Calculated properties

SrAu2O4 [I4_1/a]
functional: r2SCAN's bands and phonons, by Fröhlich's formula
Fröhlich polaron coupling constant (electron or hole, whichever is larger): 2.6